First-principles data

Crystal	Space group	Theory	Crystallographic density D$_{x}$ [g/cm3]	Decomposition energy (negative if stable) [meV per atom]	Cohesive energy [eV/atom]
SrCa$_{2}$SnS$_{4}$	Pmn2$_{1}$, orthorhombic	r2SCAN meta-GGA	3.45	40	4.56